Computed values

Ti13Bi3 [Amm2] | DFT-r2SCAN | average QTAIM atomic volume of Ti 16.3 Å^3 | average QTAIM atomic volume of Bi 30.1 Å^3
tetragonal RhZnSn4 [#140] | DFT-r2SCAN | Vzz at the Rh nucleus -1.10 ×10²¹ V/m² | quadrupole asymmetry parameter for rhodium 0.00 | Vzz at the Zn nucleus -4.85 ×10²¹ V/m² | quadrupole asymmetry parameter for zinc 0.00 | Zn quadrupolar coupling magnitude 14.3 MHz | highest nuclear quadrupole resonance frequency of zinc 4.29 MHz
Cr4ZnGeC2 [P-6m2] | DFT-r2SCAN | electronic density of states at the Fermi level N(EF) 0.44 per eV per atom
tetragonal La2Ir4InSn3 [#115] | DFT-r2SCAN | maximum ρλ over the transport axes 23.7 ×10⁻¹⁶ Ω m²
monoclinic Ti6NiPd5 [#12] | DFT-r2SCAN | magnetic moment 0.00 μB per atom
orthorhombic La2YPd2AgIn3 [#38] | DFT-r2SCAN (remark: metallic, and in good metals electrons carry most of the heat) | Pugh's ratio B/G 2.96 | longitudinal elastic wave velocity (vl) 3.79 km/s | transverse sound velocity 1.83 km/s | average speed of sound 2.06 km/s | ΘD 212 K | κL,min 0.50 W/(m K)
triclinic Mn5Sb(PO4)6 [#1] | r2SCAN+U | Vzz at the Sb nucleus 5.04 ×10²¹ V/m² | quadrupole asymmetry parameter for antimony 0.08 | Sb quadrupolar coupling magnitude 66.2 MHz | highest nuclear quadrupole resonance frequency of antimony 19.8 MHz
BiSb3 [R-3m] | r2SCAN+rVV10 | imaginary part of the interband dielectric function at 0.5 eV 77 | imaginary part of the interband dielectric function at 0.75 eV 65 | imaginary part of the interband dielectric function at 1 eV 60 | imaginary part of the interband dielectric function at 1.25 eV 63 | imaginary part of the interband dielectric function at 1.5 eV 46 | imaginary part of the interband dielectric function at 2 eV 46